PbBPO5 (P3221) by DFT (LDA) => calculated band-gap energy 4.48 eV